bare a-Al2O3, C atom (in C2H5Zn; bonded to 3 H and C) of reacted ZnEt2 (split into C2H5Zn (on O) and C2H5 (on Al)), coverage 0.90 per nm² | r2SCAN+rVV10 (remark: one small patch, and a learned potential made the glass; other products may be lower) | d_min(C–H): 1.09 angstrom | longest C–H bond length: 1.10 angstrom | bonded C–C distance: 1.54 angstrom | height above the topmost non-hydrogen atom of the adsorbate-free surface: 2.0 angstrom
Si2H6(ads) → SiH3SiH2(ads) + H(ads) on Rh(211) at a Cl precoverage of 5.6 nm⁻², 1.07 nm² cell | optB88-vdW//rev-vdW-DF2 (remark: the same calculation in rev-vdW-DF2 missed its lab check on clean surfaces' barriers; a bond is so stretched that an adsorbate may be little more than its pieces; an adsorbed state may be short-lived; the saddle has no imaginary mode on a rigid slab; the saddle is mainly another motion than the bond's breaking) | activation energy of the reverse reaction from the separately adsorbed products: 1.72 eV
a-InGaZnO (In:Ga:Zn = 1:4:1), O atom (bonded to 2 Ga and 1 Zn; 2.61 Å from the defect) at interstitial H (charge -1; as H on metal; nearest metals Ga at 1.6 Å, Zn at 1.8 Å, Ga at 2.8 Å, Ga at 2.9 Å and In at 3.1 Å) | HSE06 on r2SCAN geometries (remark: such values missed their lab check; a learned potential made the glass; usually not the lowest form at this charge; includes a lasting rearrangement of the glass) | ¹⁷O quadrupolar coupling constant C_Q: 4.81 MHz
amorphous In-Zn oxide (In:Zn = 1:2), Zn atom (with a share of the trapped electrons; neighbours O at 1.95, 1.96 and 2.01 Å; nearest metal In at 2.65 Å; 2.09 Å from the defect) at an O vacancy (charge 0; the missing O was bonded to 2 In and 2 Zn; nearest metals In at 1.7 Å, Zn at 2.1 Å, Zn at 2.4 Å, In at 2.6 Å and Zn at 3.2 Å) | r2SCAN (remark: not checked against measurements; a learned potential made the glass; it may ionize in a larger cell; with the core hole its sign may differ) | initial-state zinc 1s core-electron binding energy minus its mean value in the film without defects: 0.51 eV | Zn 1s binding energy shift in the initial-state approximation, relative to the same atom without the defect: 0.49 eV
adsorbed HI on Al-terminated Al3Ta(110) carrying 6.5 pre-adsorbed I per nm², 1.4 nm² cell | optB88-vdW//rev-vdW-DF2 (remark: the same calculation in rev-vdW-DF2 missed its lab check on clean surfaces; an adsorbed state may be short-lived; the layer has a lower arrangement that the search missed) | ΔE_ads relative to the clean surface (positive = weaker adsorption): 0.03 eV
the reaction CH3N(CH3)CHCH* → CH3N(CH2)CHCH* + H* on Co/Si-terminated CoSi2(110) | harmonic transition-state theory on rev-vdW-DF2 (remark: this method missed its lab check on barriers) | log10 of the forward rate coefficient in s⁻¹ at 200 °C: 3.4 | log10 of the forward rate coefficient in s⁻¹ at 300 °C: 4.9 | log10 of the forward rate coefficient in s⁻¹ at 400 °C: 6.0 | log10 of the reverse rate constant in s⁻¹ at 300 °C, per site at unit coverages: 7.2
aluminium nitride (AlN) (space group #186), ordered alloy formed by replacing 1 out of every 8 Al atoms with B, wurtzite structure, neutral Al7BN8 cell of symmetry P3m1, in tension along [0001], other stresses relaxed | r2SCAN (remark: the structure may change to another form before the highest stress) | lateral strain normal to both the tensile axis and [2-1-10] at 14.4% elongation: -1.6 % | lateral strain normal to both the tensile axis and [2-1-10] at 14.7% elongation: -1.7 % | lateral strain normal to both the tensile axis and [2-1-10] at 15.3% elongation: -1.7 % | lateral strain normal to both the tensile axis and [2-1-10] at 16.6% elongation: -1.7 % | lateral strain normal to both the tensile axis and [2-1-10] at 17.8% elongation: -1.7 % | lateral strain normal to both the tensile axis and [2-1-10] at 18.4% elongation: -1.7 %
a-InGaZnO4 with OH coverage of 6.9 nm⁻², Si atom (in a molecule with no bond to the surface; bonded to 3 H and N) of intact adsorbed SiH3(NiPr2), coverage 0.86 per nm² | r2SCAN ΔSCF on r2SCAN+rVV10 geometries (remark: its lab check passed, but had no case like this; one small patch, and a learned potential made the glass; the surface is metastable, as it has a lower form) | Si 2p3/2 BE (vs. E_vac of the adsorbate-free surface, one-point calibration to experiment): 105.71 eV
α-cristobalite SiO2(101) with 4.9 single silanols per nm², band of the rock of CH3 bonded to two Al (the lower in wavenumber of 2 such; one mode per cell) at the reacting site after the step O-SiMe3* + Al2Me6 → O-Al2Me5* + SiMe4 (earlier: SiMe3(NMe2) binds at O-H and loses NMe2 as HNMe2), 1.6 nm² cell | PBEsol (remark: not checked against measurements; the product may have lower forms; rough, from few k-points) | IR band intensity per simulation cell (sum over both field directions parallel to the surface): 52 km/mol
rutile germanium(IV) oxide, Os_{Ge}, charge +1, spin 3/2, about D2h symmetry, nucleus: Ge with 6 O at 1.85 to 1.90 Å, 3.47 Å from the atom with the most spin, mean of 4 alike | r2SCAN on HSE06 geometries (remark: the ground state is unsure; the isotropic part lacks core polarization) | ⁷³Ge isotropic HF parameter a: -1.06 MHz | ⁷³Ge axial hyperfine parameter b (defined by A∥ = a + 2b): -0.13 MHz
P42/nmc HfO2 containing 6.25 cation% La, compensating O vacancies on 1.56% and further uncompensated O vacancies on 3.12% of the O sites, stress-free, one quasi-random Hf30La2O61 cell | HSE06 on r2SCAN+rVV10 geometries (remark: not checked against measurements; the tetragonal cell is distorted, and is tetragonal only on average) | HOMO energy relative to the polar Pca2_1 phase, anion-aligned: -0.42 eV | conduction band edge relative to that of the polar Pca21 phase, with levels aligned at the anions: 0.19 eV
transition state of the gas-phase ligand exchange SiH2I2 + Si(CH3)3(N(CH3)2) → SiH2IN(CH3)2 + SiI(CH3)3, singlet path | ωB97X-D3(BJ) | d(Si–I) of the breaking bond: 2.80 angstrom | Mayer bond order of the breaking Si–I bond: 0.52 | d(Si–N) of the breaking bond: 2.07 angstrom | Mayer bond order of the breaking Si–N bond: 0.60 | interatomic distance R(Si-N) of the incipient bond: 1.84 angstrom | Mayer bond order between the bond-forming Si and N atoms: 0.81
4H-carborundum, Cd_{Si}, 4H polytype, charge 0, spin 1, on the hexagonal site of Si, about Cs symmetry, nucleus: Cd with 4 C at 2.11 to 2.20 Å, part of the defect, 2.18 Å from the atom with the most spin | HSE06 | net spin within the atom's Voronoi cell: 0.154 electrons | s-orbital spin population in the atom's PAW sphere: -0.021 electrons | p contribution to the site's PAW-sphere spin magnetisation: 0.135 electrons | integrated d spin density inside the atomic PAW sphere: 0.066 electrons | atomic f spin population ρ_f (PAW sphere): 0.006 electrons
a-InGaZnO (In:Ga:Zn = 3:1:1), Ga atom (bonded to 4 O; 3.60 Å from the defect) at an O vacancy holding one H (charge +1; as H on metal; the missing O was bonded to 2 In and 2 Zn; nearest metals Zn at 1.7 Å, Zn at 1.8 Å, In at 2.5 Å, In at 2.7 Å and Zn at 3.6 Å) | r2SCAN (remark: such values missed their lab check; a learned potential made the glass) | C_Q (e²qQ/h) of ⁷¹Ga: 11.1 MHz | electric field gradient asymmetry parameter: 0.73
aminated monoclinic HfO2(001), with 3.8 bridging NH2 and 3.8 bridging OH per nm², surface Hf atom (bonded to 5 O and N, and to N of the adsorbate; 1.1 Å below the adsorbate-free surface's top heavy atom) beside intact adsorbed Hf(NMe2)4, coverage 0.95 per nm² | r2SCAN on r2SCAN+rVV10 geometries (remark: the surface is metastable, as it has a lower form; at best metastable, as a reacted form is lower) | Hf Bader charge (ground state): 2.62 e
Al replacing Si at the (211) twin in C11b-structured WSi2, one solute atom per 0.85 nm² | PBEsol (remark: not checked against measurements) | lowest segregation energy, referenced to a substitutional site in bulk WSi2 (negative values favour segregation): -0.51 eV